Computed values

Crystal  Space group  Theory  Result
C<sub>32</sub>H<sub>16</sub>CuF<sub>12</sub>N<sub>8</sub>Sb<sub>2</sub>  P-1, #2  r²SCAN+rVV10  Fermi-level density of states g(E<sub>F</sub>) in the presence of SOC 0.11 per eV per atom
PON  P32  r²SCAN shifted to the HSE06 gap  direct absorption edge (α = 1 μm⁻¹) 7.42 eV; calculated blueshift of the absorption onset from the bandgap 0.25 eV; direct absorption edge (α = 10 μm⁻¹) 7.44 eV; direct absorption coefficient at 589 nm 0.00 per μm; ideal solar cell efficiency for a 0.5 μm thick absorber with direct absorption only 0.0 %
Ti2WSi2  P4/mbm  r2SCAN  volume per atom 14.7 A^3/atom
VGe<sub>2</sub>  P6<sub>2</sub>22, #180  r2SCAN  volume per atom 14.4 A^3/atom